Calculated properties

* the reaction Rh(CH2CHCH2)(CO)2* → Rh(CH2CHCH)(CO)2* + H* on Rh(211) precovered with 11.2 H per nm², 1.07 nm² cell: harmonic transition-state theory on RPBE//rev-vdW-DF2 (remark: the layer rearranges into a higher form than its reference, and a lower one may exist; may be too fast, as any rise to the separated fragments isn't counted) 200 °C forward rate constant, log10(k/s⁻¹) 7.6, 300 °C forward rate constant, log10(k/s⁻¹) 8.6, 400 °C forward rate constant, log10(k/s⁻¹) 9.3, log10 of the reactive sticking probability at 300 °C, assuming no blocking by the layer -0.9
* vacancy-compensated Gd-doped Pca2₁ ZrO2, Gd on 12.5% of cation sites and vacancies on 3.12% of O sites, in-plane cell vectors of the polar phase's (001) plane scaled by 0% biaxial strain, own orientation of lowest energy, one special quasi-random Zr28Gd4O62 cell: HSE06 on r2SCAN+rVV10 geometries (remark: not checked against measurements; a more distorted form of the stress-free polar phase is lower; 4f levels left out) HOMO energy relative to the polar Pca2_1 film, anion-aligned 0.00 eV, conduction-band offset relative to the polar Pca21 film (anion-aligned) 0.00 eV
* a regular O atom (as a self-trapping site) near the interface of amorphous HfO2 on amorphous InGaZn4O7, 3.7 Å into the amorphous HfO2 from interface 1, at a site bonded to 2 Hf: HSE06 hybrid DFT (remark: one site in one model; this method missed its lab check; includes rebonding) total mass-weighted displacement, +2/0 11.5 amu^½ Å
* amorphous oxide with a metal composition of In:Ga:Zn = 1:2:1, Ga atom (bonded to 5 O; 3.07 Å from the defect) at interstitial H (charge +1; as a hydroxyl; nearest metals Zn at 2.2 Å, Zn at 2.6 Å, Ga at 2.7 Å, Ga at 2.8 Å and In at 2.9 Å): HSE06 on r2SCAN geometries (remark: such values missed their lab check; a learned potential made the glass) ⁷¹Ga quadrupole coupling constant (C_Q) 18.4 MHz
* an SnS-type monolayer of SnGeSSe (Ge and S above, Sn and Se below), in a form with the polar displacement turned along the zigzag axis, on the polar form's lattice: r2SCAN+rVV10 (remark: not checked against measurements) ΔE vs. the polar structure 525.01 meV per 4-atom cell
* Zr at the Σ19 (116) symmetric tilt grain boundary about [1-10] in bcc Mo, one segregated atom for every 0.61 nm² of boundary: RPBE (remark: only its sign in r2SCAN was checked against measurements) free-surface minus interface segregation energy per solute atom (Rice-Wang, negative = embrittling), with the solute at its as-cleaved surface site 0.71 eV
* amorphous In-Ga oxide (In:Ga = 1:5), O atom (bonded to 3 Ga; 2.87 Å from the defect) at an O vacancy (charge 0; the missing O was bonded to 3 Ga; nearest metals Ga at 1.5 Å, Ga at 1.5 Å, Ga at 3.4 Å, Ga at 3.7 Å and Ga at 3.7 Å): r2SCAN meta-GGA (remark: such values missed their lab check; a learned potential made the glass; includes a lasting rearrangement of the glass) electric quadrupole coupling constant C_Q of the O-17 nucleus 4.85 MHz, EFG asymmetry parameter η 0.30
* alpha-quartz SiO2 [P3221], C on O's site next to interstitial Na, in its lowest form at each charge: HSE06 hybrid DFT (remark: the supercell may bias an open shell's anisotropy; not checked against measurements) (0/-1) charge transition level above the VBM at -1.5% hydrostatic volume change 4.331 eV, (0/-1) charge transition level above the VBM at +1.5% hydrostatic volume change 4.327 eV, defect level E(0/-1) − Ev, (001) biaxial strain of -2% 4.327 eV, (0/-1) charge transition level above the VBM at -1% strain under uniaxial stress along [100], most favorable defect orientation 4.329 eV, (0/-1) charge transition level above the VBM at +1% strain under uniaxial stress along [100], most favorable defect orientation 4.327 eV
* Ta [Im-3m], in shear on (123) along [-1-11], other stresses relaxed: r2SCAN meta-GGA (remark: not checked against measurements; approximate; only a few wavevectors were tested) Cauchy stress at the first lattice instability (soft-phonon type) 6.12 GPa, γ_eng at first instability 16.7 %
* amorphous Ga-Zn-O with Ga:Zn = 1:1, Ga atom (with a share of the trapped electrons; neighbours O at 1.87, 1.92 and 1.93 Å; nearest metal Ga at 2.64 Å; 1.58 Å from the defect) at an O vacancy (charge 0; the missing O was bonded to 3 Ga; nearest metals Ga at 1.6 Å, Ga at 1.7 Å, Ga at 2.4 Å, Zn at 3.0 Å and Zn at 3.4 Å): r2SCAN meta-GGA (remark: a learned potential made the glass) number of s electrons gained within the atom's sphere on introducing the defect 0.08
* vertical heterostructure of one SnSe2 monolayer on one polar α-In2Se3-type In2Te3 monolayer, 2×2/√3×√3 supercell rotated by 30°, polar layer strained to match, change as the dipole flips from pointing away from SnSe2 to pointing toward it: rev-vdW-DF2 (remark: not checked against measurements; rough, as the gap is nearly or fully closed) change in electrostatic potential difference (top vacuum minus bottom vacuum) 1.259 V, change in the atom-averaged electrostatic potential difference V(SnSe2) − V(polar layer) 0.471 V
* atomic C adsorbed on Ru/Si-terminated CsCl-type RuSi(110) precovered with 6.2 CO per nm², surface cell area 0.97 nm²: rev-vdW-DF2 nearest-neighbour C_ads–Si_surf distance 1.78 Å, nearest-neighbour C_ads–Ru_surf distance 2.20 Å